Calculated properties

When Zr11Co4Al9 (Cmmm) is calculated with r2SCAN meta-GGA, the Zr–Co nearest-neighbor distance is 2.59 Å, the Co–Al nearest-neighbor distance is 2.69 Å, the NN Al–Al separation is 2.73 Å and the Zr–Al nearest-neighbor distance is 2.89 Å. We ran r2SCAN meta-GGA on YPdZn (Pnma) and found that its product of resistivity and electron mean free path along the least favourable axis is 42.3 ×10⁻¹⁶ Ω m². We ran r²SCAN+rVV10 on PtC10N2H10Cl4 (C2/m) and found that its electric field gradient V_zz at N is 1.71 ×10²¹ V/m², its N quadrupolar asymmetry parameter η_Q is 0.16, its magnitude of C_Q(N) is 0.844 MHz, its max. NQR freq. (N) is 0.667 MHz, its electric field gradient V_zz at Cl is 18.7 ×10²¹ V/m² and its Cl quadrupolar asymmetry parameter η_Q is 0.05. When Ni5Pt2GaSi2 (P4/mbm) is calculated with r2SCAN meta-GGA, the PDOS(E_F) of nickel 3d orbitals per eV per atom of Ni is 0.50, the PDOS(E_F) of platinum 5d orbitals per eV per atom of Pt is 0.28, the PDOS(E_F) of gallium 4s orbitals per eV per atom of Ga is 0.017, the PDOS(E_F) of gallium 4p orbitals per eV per atom of Ga is 0.38 and the PDOS(E_F) of silicon 3p orbitals per eV per atom of Si is 0.27. We ran r2SCAN meta-GGA on cubic Cu2O(SeO3) and found that its effective density of states at the valence band edge at room temperature is 1.2e+21 per cm³, its E(VB) − E(VB−1) in the spin channel of the valence-band maximum is 0.00 eV and its energy distance to the opposite-spin VBM is 0.22 eV. We ran r2SCAN meta-GGA on Nb2BC (Cmcm) and found that its NN B–B separation is 1.83 Å and its Nb–C nearest-neighbor distance is 2.14 Å. When Sr2PdSb2 (C2/m) is calculated with r²SCAN+rVV10, the mean Bader charge on strontium atoms is 1.39 e, the mean Bader charge on palladium atoms is -0.83 e and the mean Bader charge on antimony atoms is -0.98 e. We ran r2SCAN meta-GGA on Y2RuAl3 (R-3m) and found that its DOS at the Fermi level is 0.64 per eV per atom.